Computed values

La on Zr's site next to Ta on Zr's site in monoclinic ZrO2 [P21/c] (charge +1, spin 1/2, about C1 symmetry, nucleus: Zr with 7 O at 2.01 to 2.38 Å, 2.22 Å from the atom with the most spin) was studied in r2SCAN on HSE06 geometries (remark: not checked against measurements; a lower, rearranged state exists), where its quadrupole coupling eQVzz/h of ⁹¹Zr equals 27.8 MHz.